Simulation summary

[PBEsol] SnSi₂Ge₃ [I4̄m2], uniaxial [001] strain of -1%: E(ε) − E(0) = 0.654 meV atom⁻¹, uniaxial stress (tension positive) = -0.877 GPa
[PBEsol] SrTiF₆ [R3̄m], ε_biax = -2.25% in the (0001) plane (remark: without LO-TO splitting): maximum zone-center phonon frequency (no LO-TO splitting) = 634 cm⁻¹
[vdW-DF-C09] Na₂BaSiSe₄ [I4̄2m] (remark: doubtful): conduction-band effective mass = 0.43 m_0
[PBEsol] FeRuIr₆ [Cmmm] (remark: not the ground state): D(E) averaged from about 0.4 eV below to about 0.4 eV above EF = 1.022 states/eV per atom, spin polarization P close to the Fermi level = 0.40 %, modulus of rigidity (Hill average) = 218.9 GPa, VRH Young's modulus = 539.3 GPa, max. Γ phonon freq. (computed cell) = 218.8 cm⁻¹, largest single-site spin moment (m_max) = 2.328 μB
[HSE06] Cd₃STe₂ [Imm2]: V/N = 31.7 Å3/atom
[evGW0@PBEsol] Rb₂TeBr₄ [I4/mmm]: calculated direct band gap = 4.313 eV
[PBE0] LiCaCoH₆ [F4̄3m], ε_biax = +2% in the (110) plane: calculated bandgap energy = 5.18 eV
[r2SCAN] Cu2GaAlTe4 [I-4]: directional harmonic mean hole mass ⟨1/mh*⟩⁻¹ = 0.247 m_0
[r2SCAN+D3(BJ)] RbTlCuAuI₄ [C2], uniaxial [100] strain of +0.5%: E(ε) − E(0) = 0.082 meV atom⁻¹, uniaxial stress (tension positive) = 0.132 GPa
[PET-OMAD-S (machine-learned potential)] Nb₂AuB₂ [Cmmm]: modulus of rigidity (Hill average) = 101.4 GPa, VRH Young's modulus = 260.8 GPa, Poisson's ratio (Voigt–Reuss–Hill average) = 0.286, longitudinal acoustic velocity (polycrystalline average) = 5.626 km s⁻¹, speed of sound (shear waves, polycrystal) = 3.081 km s⁻¹, elastic-constant Debye temperature TD = 439.8 K
[PBEsol] RbMoTeO₆ [P312], uniaxial [0001] strain of -0.5%: V/N = 16.8 Å3/atom
[r2SCAN] chalcopyrite CuBSe2 [I-42d]: incompressibility = 98 GPa